DFT results

r2SCAN predicts that a (100)-oriented surface of Sc$_{3}$Co$_{2}$Si$_{4}$ [C2/m] (terminated by Sc over Si) has a work function φ of 3.23 eV.
r²SCAN+rVV10 gives a (40$\bar{1}$)-oriented surface of Ta$_{2}$RhS$_{6}$ [C2/m] (terminated by S over S, Ta, S and Rh) a work function φ of 6.30 eV.
r2SCAN predicts that a (51$\bar{1}$)-oriented surface of Ta$_{10}$W [C2/m] (terminated by Ta$_{10}$W over Ta$_{10}$W) has a work function φ of 4.84 eV.
r2SCAN gives NdAu₃Al₇(101̄1) [R3̄c, #167] (terminated by a half-occupied layer of AuAl, with Al, Al, AuAl and Nd beneath) a work function φ of 4.08 eV.
r2SCAN gives a (103)-oriented surface of ScMg$_{2}$Rh [I4/mmm] (terminated by Rh over Sc) a work function φ of 3.65 eV.
r2SCAN predicts that the (001) surface of Y2Rh2In3 [C2/m] (ending in half a plane of In over Y) has a work function φ of 3.93 eV.
r2SCAN predicts that a (100)-oriented surface of Ti$_{2}$V$_{2}$C$_{3}$ [C2/m] (terminated by a half layer of C over Ti) has a work function φ of 5.06 eV.
r2SCAN gives the (111) surface of Heusler Pd2HfSn [Fm-3m] (ending in Sn over Pd) a work function φ of 4.51 eV.